m-ZrO2, gallium–germanium complex (Ga_Zr–Ge_Zr), charge 0, spin 1/2, about C1 symmetry, nucleus: Zr with 7 O at 2.04 to 2.37 Å, 4.83 Å from the atom with the most spin by r2SCAN on HSE06 geometries (remark: a lower, rearranged state exists; the isotropic part lacks core polarization; in a test radical the isotropic part was over 25% off the all-electron value) -> axial ⁹¹Zr hyperfine coupling b (A∥ = a + 2b) -0.27 MHz